| compound | space group | functional | volume [Å³/atom] |
|---|---|---|---|
| ZrNO4 | P-1 | r2SCAN+rVV10 | 12.4 |
| LiV4TlC42S8 | P3 | DFT (PBEsol) | 12.8 |
| Co2NbMoS6 | P1 | r2SCAN+rVV10 | 16.3 |
| Li2Ti2VN5 | C2/c | r2SCAN meta-GGA | 10.6 |